Task: estimate the PBEsol result for BaAu2Ni (R-3m).
Answer: elastic constant C13 31.28 GPa, elastic constant C33 100.1 GPa, elastic constant C44 15.02 GPa, Drude plasma energy (mean over directions) 4.496 eV, Drude plasma energy (in the basal plane) 5.258 eV and Drude plasma energy (along c) 2.316 eV

Task: estimate the PET-OMAD-S (machine-learned potential) result for NaMgVO4 (Cmcm).
Answer: bulk modulus 90 GPa